Calculated properties

- ordered Mg0.25Zn0.75S0.75Se0.125Te0.125 (space group Cm, No. 8): SevenNet-l3i5+D3(BJ) (machine-learned potential) aggregate shear-wave velocity VS 2.262 km/s, Debye temperature ΘD from the average sound velocity 271.9 K
- Ca6SiGeN2 (space group Fm-3m): DFT (r2SCAN) aggregate shear-wave velocity VS 3.863 km/s, Debye temperature ΘD from the average sound velocity 454.7 K
- ordered Mg0.5Zn0.5In2S4 (space group F-43m, No. 216): SevenNet-0 (machine-learned potential) aggregate shear-wave velocity VS 2.125 km/s, Debye temperature ΘD from the average sound velocity 252.0 K
- Ni6Al2In7 (space group R3, No. 146): PET-OMat-S (machine-learned potential) aggregate shear-wave velocity VS 2.518 km/s, Debye temperature ΘD from the average sound velocity 323.6 K
- HfZrN2 (space group P4/mmm): DFT (r2SCAN) aggregate shear-wave velocity VS 3.940 km/s, Debye temperature ΘD from the average sound velocity 572.7 K
- Li4C2P3N (space group Amm2, No. 38): PET-OMat-S (machine-learned potential) aggregate shear-wave velocity VS 2.266 km/s, Debye temperature ΘD from the average sound velocity 276.8 K
- CdInGaSe4 (space group I-4): DFT-PBEsol aggregate shear-wave velocity VS 1.837 km/s, Debye temperature ΘD from the average sound velocity 204.2 K
- ordered Ga0.5Al1.5BN3 (space group Cm, No. 8): DFT-PBE aggregate shear-wave velocity VS 5.718 km/s, Debye temperature ΘD from the average sound velocity 905.0 K
- AlNbO4 (space group Pbcn, No. 60): DFT-PBEsol aggregate shear-wave velocity VS 4.785 km/s, Debye temperature ΘD from the average sound velocity 737.3 K
- Sn2TiSiO8 (space group Immm, No. 71): rigid-ion Morse (force field) aggregate shear-wave velocity VS 4.586 km/s, Debye temperature ΘD from the average sound velocity 691.9 K
- ordered Sn0.25Si0.5Ge0.25 (space group Fmm2, No. 42): GFN1-xTB (tight binding) aggregate shear-wave velocity VS 2.365 km/s, Debye temperature ΘD from the average sound velocity 267.8 K
- Sc2InGaO6 (space group R3): MACE-MPA-0 (machine-learned potential) aggregate shear-wave velocity VS 3.701 km/s, Debye temperature ΘD from the average sound velocity 541.8 K